Computed values

Crystal & Symmetry & Case & Functional & Remark & Result \\
\hline
NaAgTa$_2$N$_4$ (sodium silver tantalum nitride) & I$\bar{4}$ & - & r²SCAN & - & hole conductivity effective mass (directional harmonic mean) 1.117 m_0 \\
wurtzite InAs & P63mc & Ti substituting for In, 1 in 18 & GGA-PBEsol & doubtful: the moment doesn't fit the electron count, so bands are partly filled on this k-mesh & computed E$_{gap}$ (HOMO-LUMO) 0.000 eV \\
Hf3PtS4Te4 & P2/m & neutral S interstitial, 24-atom cell & HSE06+D3(BJ) & - & DOS within ~0.4 eV of E$_F$ 0.180 states/eV per atom \\
In$_4$Ga$_3$As$_6$Sb & R3m & neutral Sb-on-In antisite defect (Sb$_{In}$) (site 4 of 4), 42-atom supercell, referenced to the pure elements & TM & doubtful: it includes the strain energy of another functional's geometry & ΔE$_f$ 1.79 eV \\